Calculated properties

When CuBi₂CrO₆ (C2/m, no. 12) is calculated with r2SCAN, the magnetization M is 0.30 μB per atom.